Computed values

At the r2SCAN+D3(BJ) level, N_O (site 6 of 6) in Sn7ZnO8 in Pmm2, no. 25 (dopant: N, 12.5%) shows a unit-cell edge length a of 3.796 Å, a b of 7.586 Å, a unit-cell edge length c of 9.266 Å, an average bond length at the dopant site (4 nearest neighbors) of 2.191 Å and a relative variation of the volume per atom of -2.814 %.
At the DFT-PBEsol level, Al_In (next to 3 In and 11 Li) in Li5In4 in P-3m1, no. 164 (substitution level 1/16) shows a unit-cell edge length a of 4.694 Å, a unit-cell edge length c of 8.755 Å, an average bond length at the dopant site (14 nearest neighbors) of 3.060 Å and a relative variation of the volume per atom of -0.969 %.
At the DFT-PBEsol level, Mg_Ti in Ti2WSi6 in C222, no. 21 (substitution level 1/8) shows a unit-cell edge length a of 4.674 Å, a b of 8.101 Å, a unit-cell edge length c of 6.515 Å, an average bond length at the dopant site (10 nearest neighbors) of 2.702 Å and a relative variation of the volume per atom of 0.869 %.
According to DFT-PBE, a (100) film of indium bismuthide (thickness: approx. 12 Å) has a unit-cell edge length a of 4.961 Å, a b of 5.087 Å, an average nearest-neighbor distance of 3.226 Å and a thickness excluding van der Waals radii of 9.946 Å.
According to DFT (LDA), Zn2SnGeO6 in R3, no. 146 has a unit-cell edge length a of 5.120 Å and a unit-cell edge length c of 13.68 Å.
According to DFT-PBE, TiIrSi2 in Pmn2_1, no. 31 has a unit-cell edge length a of 3.945 Å, a b of 5.725 Å, a unit-cell edge length c of 5.055 Å, a density of 8.618 g/cm³, an average nearest-neighbor distance of 2.519 Å and a shortest interatomic distance d_min of 2.472 Å.
According to DFT-PBEsol, CuNi3Zn4 in I4/mmm (under +1.6% of biaxial strain in the (001) plane) has a unit-cell edge length a of 5.351 Å.
At the DFT-PBEsol level, Fe_Ni (next to 3 Au, 1 Cu, 6 Ni and 4 Sn) in Ni4AuCuSn2 in R-3m, no. 166 (substitution level 1/16) shows a unit-cell edge length a of 4.235 Å, a unit-cell edge length c of 21.00 Å, an average bond length at the dopant site (14 nearest neighbors) of 2.804 Å and a relative variation of the volume per atom of 0.355 %.